Computed values

TaVIr2O8 (Immm, no. 71), (001) plane strained biaxially by +1% by DFT-PBEsol => lowest optical phonon at the zone centre (negative if imaginary) 39.43 cm⁻¹
AgSnSb (F-43m, no. 216), +1.5% axial strain in the [001] direction by DFT (r2SCAN) (remark: doubtful) => lowest optical phonon at the zone centre (negative if imaginary) 28.30 cm⁻¹
BaAg2SiS4 (I222) by DFT-PBEsol => lowest optical phonon at the zone centre (negative if imaginary) 33.84 cm⁻¹
Zr2VC3 (Immm) by PET-MAD-S 1.6 (machine-learned potential) => lowest optical phonon at the zone centre (negative if imaginary) 130.4 cm⁻¹
wurtzite-derived Mg2PN3, (100) plane strained biaxially by +2% by DFT (r2SCAN) => lowest optical phonon at the zone centre (negative if imaginary) 232.2 cm⁻¹, mean lattice thermal conductivity at 300 K 25.77 W/(m K), mean lattice thermal conductivity at 300 K with a single isotope of each element 26.41 W/(m K)
Mg2SnO4 (Imma) by hybrid DFT (HSE06) => lowest optical phonon at the zone centre (negative if imaginary) 115.1 cm⁻¹
YAu2In2 (I4/mmm, no. 139) by DFT-PBEsol => lowest optical phonon at the zone centre (negative if imaginary) 40.12 cm⁻¹
Zr4CN3 (P2/m, no. 10) by DFT-PBEsol => lowest optical phonon at the zone centre (negative if imaginary) 172.4 cm⁻¹, electron-phonon coupling constant λ 0.409, electrons' mean free path at 300 K 7.835 nm
Ga2Si2O7 (Fd-3m, no. 227) by DFT-PBEsol => lowest optical phonon at the zone centre (negative if imaginary) -112.5 cm⁻¹, mean electronic relative permittivity 4.409, long-wavelength refractive index (mean over directions) 2.100, birefringence (extraordinary less ordinary index) 0.000
YCuGa5 (P4/mmm, no. 123) by hybrid DFT (HSE06) => lowest optical phonon at the zone centre (negative if imaginary) 71.25 cm⁻¹
K2NiF4-type Ca2SiO4, (100) plane strained biaxially by +1% by rigid-ion Morse (force field) => lowest optical phonon at the zone centre (negative if imaginary) 181.8 cm⁻¹
LuSc2S4 (C2/m, no. 12) by PET-OMat-S (machine-learned potential) => lowest optical phonon at the zone centre (negative if imaginary) 109.0 cm⁻¹
TiSi2C3 (P63mc), +3% uniaxial strain along [0001] by DFT-PBEsol => lowest optical phonon at the zone centre (negative if imaginary) 42.16 cm⁻¹, mean lattice thermal conductivity at 300 K 107.1 W/(m K), lattice thermal conductivity across the c axis at 300 K 140.1 W/(m K), lattice thermal conductivity along the c axis at 300 K 41.08 W/(m K), mean lattice thermal conductivity at 300 K with a single isotope of each element 118.9 W/(m K)
CaCdGe (P4/nmm, no. 129), in the unit cell of CaMgGe by DFT-PBEsol => lowest optical phonon at the zone centre (negative if imaginary) 84.24 cm⁻¹
AgHfPd (P4/nmm) by DFT (r2SCAN) => lowest optical phonon at the zone centre (negative if imaginary) 74.52 cm⁻¹
BaCaNi (P21/m), +2% uniaxial strain along [100] by SevenNet-0 (machine-learned potential) (remark: doubtful: it relaxed to a cell whose proportions differ from the given one's by over 8%) => lowest optical phonon at the zone centre (negative if imaginary) -69.65 cm⁻¹